Computed values

a single Al adatom on Au(111) under 1.5% of biaxial tension was studied in transition-state theory on r2SCAN+rVV10 (remark: not checked against measurements; the adatom is metastable, as it's lower once it enters or rearranges the surface; only a scale, as the barrier is under 3 kT), where its adatom hop rate per path along the easy diffusion direction at 100 °C equals 3e+11 s⁻¹, its adatom hop rate per path along the easy diffusion direction at 250 °C equals 6.8e+11 s⁻¹ and its adatom hop rate per path along the easy diffusion direction at 400 °C equals 1.1e+12 s⁻¹.

The ligand transfer F* + SiCl(CH3)3 → Cl* + SiF(CH3)3, which hands Cl to a top Si atom (originally bonded to 3 N and 1 F) on F/NH-terminated β-Si₃N₄(0001) (6.0 F/nm², 6.0 NH/nm²) (1.50 nm² supercell) was studied in ωB97M-V//r2SCAN+rVV10 with a CCSD(T) cluster correction (remark: r2SCAN+rVV10 missed its lab check on barriers), where its barrier height measured from the adsorbed state equals 2.55 eV, its transition-state energy vs. reactants at infinite separation equals 2.06 eV, its E_a,rev (from the adsorbed products) equals 2.43 eV and its E_a,overall (largest rise from any state to a later one, incl. desorption) equals 2.55 eV.

P21/c monoclinic ZrO₂ with cation-site Y (6.25%) and anion-site H (3.12%) (fully relaxed, single Zr₃₀Y₂O₆₂H₂ SQS) was studied in r2SCAN+rVV10, where its β equals 99.2 ° and its volume per cation site equals 35.39 Å³.

Within PBEsol on r2SCAN+rVV10 geometries, perovskite BaZrO3 with 1 Y for Zr and 1 Nb for Zr in 8 formula units (lowest arrangement found, stress-free, space group P4/m, pseudocubic axes a ≤ b ≤ c) (remark: not checked against measurements) is found to have a ⟨Z*_aa⟩ of Nb of 7.38 e, a mean Born effective charge Z*_bb of Nb of 7.38 e, an avg. Nb Born effective charge (BEC, cc component) of 6.84 e, a ⟨Z*_aa⟩ of Y of 4.62 e, a mean Born effective charge Z*_bb of Y of 4.62 e and an avg. Y Born effective charge (BEC, cc component) of 4.73 e.